Within r²SCAN, the recoil ejection of AlF from the surface of fluorinated α-Al2O3(0001), with 5.1 terminal F and 5.1 bridging F per nm² (kick along the outward normal to the group AlF as a whole with ligands that it shared with its neighbours, which has 5 Al-O and 2 F-Al bonds to the surface and whose Al lies 3.24 Å below the highest atom, 1.37 nm² cell at 0 K) is found to have a mean d_Al-O to the surface prior to the kick of 1.87 Å, a mean d_F-Al to the surface prior to the kick of 1.98 Å, a pre-kick Al-F bond length in the group of 1.90 Å, an initial net Bader charge of the group of 1.59 e, a q(Al) of the kicked atom (Bader partitioning, before recoil) of 2.51 e and an average QTAIM charge of the Al atoms directly bonded to it before the impulse of 2.51 e.